Simulation summary

Crystal & Space group & Theory & Result \\
\hline
monoclinic Ba$_3$LaAl$_2$O$_8$ & P2/c & r²SCAN & formation enthalpy -3.08 eV atom⁻¹ \\
ScHf2Ti3 & P-62m & r²SCAN & plasma frequency ω$_p$ 2.98 eV; Fermi-surface rms average of v$_F$ 3.12 ×10⁵ m/s; resistivity–mean free path product (ρλ) 18.8 ×10⁻¹⁶ Ω m²; plasma frequency along the direction where it is lowest 2.55 eV; plasma frequency along the direction where it is highest 3.17 eV; figure of merit ρλ along the optimal transport axis 17.4 ×10⁻¹⁶ Ω m² \\
monoclinic ZrTeS & Pm & r²SCAN+rVV10 & average interband ε₂ between 800 and 2500 nm 8.6 \\
tetragonal ZrMnNiSi$_2$ & I$\bar{4}$m2 & r²SCAN & d ln μ/d ln V of the magnetic moment μ 1.83; bulk modulus (K) 144 GPa \\
orthorhombic Ca$_2$MnO$_4$ & Cmce & r²SCAN+U & electric field gradient V$_{zz}$ at Ca -3.19 ×10²¹ V/m²; quadrupole asymmetry parameter for calcium 0.98; Ca quadrupolar coupling constant C$_Q$ (absolute value) 3.14 MHz; highest ν$_{NQR}$(Ca) 0.604 MHz; electric field gradient V$_{zz}$ at Mn -0.24 ×10²¹ V/m²; quadrupole asymmetry parameter for manganese 0.09 \\
monoclinic K$_2$LiMn(CO$_3$)(PO$_4$) & P2$_1$/m & r²SCAN+U & formation enthalpy -2.23 eV atom⁻¹ \\
hexagonal Rb$_3$NbBr$_8$ & P6$_3$mc & r²SCAN+rVV10 & energy above the convex hull 40 meV per atom; atomisation energy per atom 3.24 eV atom⁻¹; theoretical density 4.00 g/cm3 \\
RbTaOCl4 & C2 & r²SCAN+rVV10 shifted to the HSE06 gap & long-wavelength index of refraction 1.90; optical dielectric constant 3.63; real part of the complex refractive index at 589 nm 1.96; birefringence in the long-wavelength limit 0.054; birefringence (λ = 589 nm) 0.065; Abbe number V$_d$ 22 \\
orthorhombic Sr(OH)$_2$·H$_2$O & Pmc2$_1$ & r²SCAN+rVV10 shifted to the HSE06 gap & long-wavelength index of refraction 1.59; optical dielectric constant 2.53; real part of the complex refractive index at 589 nm 1.60; birefringence in the long-wavelength limit 0.026; birefringence (λ = 589 nm) 0.028; Abbe number V$_d$ 71 \\
Ta3Ru4Zn & Pmmm & r²SCAN & number of electrons in occupied 5d states per Ta atom 3.8; centre of gravity of the occupied Ta 5d states with respect to the Fermi energy -3.89 eV; number of electrons in occupied 4d states per Ru atom 7.4; centre of gravity of the occupied Ru 4d states with respect to the Fermi energy -3.51 eV; number of electrons in occupied 3d states per Zn atom 10; centre of gravity of the occupied Zn 3d states with respect to the Fermi energy -7.50 eV \\
orthorhombic Na$_3$CaEu$_2$BiSb$_2$ & Amm2 & HSE06 & computed minimum vertical gap between the valence and conduction bands 1.14 eV \\
rhombohedral K$_3$Tl$_3$CdF$_8$ & R$\bar{3}$m & r²SCAN+SOC & spin splitting of the valence band 0.00 meV; valence-band spin-splitting coefficient α 0.00 eV Å; spin splitting of the conduction band 0.00 meV; conduction-band spin-splitting coefficient α 0.00 eV Å \\
tetragonal CaCr$_2$Al$_{10}$ & P4/nmm & r²SCAN & maximum spin moment within an atomic sphere 2.40 Bohr magnetons; average spin splitting in the highest 1 eV of occupied states 0.046 eV; avg. spin splitting (CBM to CBM + 1 eV) 0.054 eV; maximum current spin polarization 37 %; relative energy of the lowest-lying non-altermagnetic spin structure (lowest altermagnet taken as zero) 13 meV per magnetic atom \\
hexagonal Th$_7$Te$_{12}$ & P$\bar{6}$ & r²SCAN+rVV10 & bulk modulus B$_0$ 75 GPa \\
La2YGa & Cmcm & r²SCAN & shear modulus 19.1 GPa; Young's modulus (Y) 48.0 GPa; ν 0.26; theoretical density 5.63 g/cm3; bulk modulus (K) 32.1 GPa; universal anisotropy index A^U 1.1 \\
tetragonal FeNi$_2$Zn & I4/mmm & r²SCAN & interband contribution to ε$_2$ at 3 eV 12; interband contribution to ε$_2$ at 5 eV 6.3 \\
monoclinic NaTl$_2$InBr$_4$ & P2/m & HSE06 & computed minimum vertical gap between the valence and conduction bands 1.98 eV; bandgap calculated with spin–orbit coupling (SOC) 1.78 eV; computed minimum direct band gap with spin-orbit coupling 1.84 eV \\
orthorhombic InCrSe$_3$ & Pnma & r²SCAN+rVV10 & mean atomic volume 25.9 Å³ per atom \\
monoclinic BaSiSe$_3$ & C2/m & r²SCAN+rVV10 shifted to the HSE06 gap & refractive index (589 nm, 30° from c) 2.41; index of refraction along b at a wavelength of 589 nm 2.58; RI at 589 nm (vibration direction 33° from a) 2.59 \\
AuCrS4 & P2/m & r²SCAN & average Bader charge of Au 0.44 e; average Bader charge of Cr 1.38 e; average Bader charge of S -0.46 e \\
monoclinic Y$_2$V$_3$O$_9$ & P2$_1$ & r²SCAN+U & mean atomic volume 11.4 Å³ per atom \\
orthorhombic Ni$_{14}$PtSn & Amm2 & r²SCAN & density of states at the Fermi level 0.97 per eV per atom \\
tetragonal Zr$_3$Tc$_2$Al & P4/mmm & r²SCAN & mean Zr Bader volume 14.6 Å³; mean Tc Bader volume 22.6 Å³; mean Al Bader volume 20.4 Å³ \\
BaZnSn4 & Cmcm & r²SCAN & color coordinate L* 82; redness (a*) 1; b* 3; chroma (C*$_{ab}$) 3 \\
monoclinic Na$_2$HoTmSe$_4$ & P2/m & r²SCAN+rVV10 & effective mass of electrons 0.51 m₀ \\
hexagonal Na$_6$ZnTe$_4$ & P6$_3$mc & r²SCAN+rVV10 & number of electrons in occupied 3d states per Zn atom 10; centre of gravity of the occupied Zn 3d states with respect to the top of the valence band -6.53 eV; number of electrons in occupied 5s states per Te atom 1.8; centre of gravity of the occupied Te 5s states with respect to the top of the valence band -10.02 eV; number of electrons in occupied 5p states per Te atom 5.3; centre of gravity of the occupied Te 5p states with respect to the top of the valence band -1.37 eV \\
tetragonal Sr$_2$Mg$_4$Au$_3$In & P$\bar{4}$m2 & r²SCAN & formation enthalpy -0.53 eV atom⁻¹ \\
YNiRhIn & F-43m & r²SCAN & formation enthalpy -0.54 eV atom⁻¹ \\
YTa2Ru2 & I4/mmm & r²SCAN & number of electrons in occupied 4d states per Y atom 1.9; centre of gravity of the occupied Y 4d states with respect to the Fermi energy -2.13 eV; number of electrons in occupied 5d states per Ta atom 3.9; centre of gravity of the occupied Ta 5d states with respect to the Fermi energy -2.45 eV; number of electrons in occupied 4d states per Ru atom 7.3; centre of gravity of the occupied Ru 4d states with respect to the Fermi energy -2.76 eV \\
trigonal ErAgP$_2$Se$_6$ & P$\bar{3}$1c & r²SCAN+rVV10 & formation enthalpy -0.67 eV atom⁻¹ \\
rhombohedral K$_2$TiSi$_3$O$_9$ & R3 & r²SCAN & bulk modulus B$_0$ 50 GPa \\
tetragonal Y$_2$Pt$_2$Bi & P4/mbm & r²SCAN & average Bader charge of Y 1.77 e; average Bader charge of Pt -1.56 e; average Bader charge of Bi -0.43 e \\